Computed values

compound, symmetry, case, functional, result
Ag4Co, "Ibam, No. 72", -, r2SCAN-L, total magnetic moment per atom 0.3 μB per atom
indium disilicate, "Fd-3m, No. 227", "+5.4% shear, axes [001] and [110]", DD-r2SCANH, calculated bandgap energy 4.9 eV
FeMn2S4, C2/m, -, PBEsol, electronic density of states near the Fermi level (within about 0.2 eV) 0.610 states/eV per atom; spin polarisation in the vicinity of the Fermi level 14.87 %; VRH shear modulus G 100.3 GPa; aggregate Young's modulus Y (VRH) 242.4 GPa; maximum atom-resolved spin moment 0.928 μ_B; Poisson's ratio (Hill) 0.209
FHLa2S2, "P-6m2, No. 187", same cell size and shape as La2Se2HF, r2SCAN, hole eff. mass (directional harmonic avg.) 1.115 m_e; VRH shear modulus G 37.25 GPa; aggregate Young's modulus Y (VRH) 93.29 GPa; elastic stiffness coefficient c11 133.7 GPa; elastic stiffness coefficient c12 63.66 GPa
AsAu3S4, "Pmn2_1, No. 31", -, PBEsol, calculated lowest direct band-gap energy E_dir 0.207 eV
AgBa4NiO8, "Cmmm, No. 65", -, SevenNet-0 (machine-learned potential), average volume per atom 16 Å³/atom
PbS3Sn2, "P-3m1, No. 164", -, vdW-DF2, lowest zone-center optical phonon frequency (negative if imaginary) -57.79 cm^-1
Nb4Pb3, I4/mmm, -, r2SCAN, electronic density of states near the Fermi level (within about 0.2 eV) 0.657 states/eV per atom
Cl5Na4Tl, "Immm, No. 71", -, vdW-DF-cx, CBM effective mass 1.07 m_e
Au3In3S3SeTe2, "Cm, No. 8", -, LDA, calculated bandgap energy 0.0 eV
MgS6Zn5, "C222, No. 21", -1% axial strain in the [001] direction, PET-OMAD-S+D3(BJ) (machine-learned potential), average volume per atom 19 Å³/atom
Ge4Zr3, "Cmcm, No. 63", "(100) biaxial strain, ε = +1%", r2SCAN, longest Ge bond length in the first coordination shell 3.007 Å; strain perpendicular to the (100) plane -0.816 %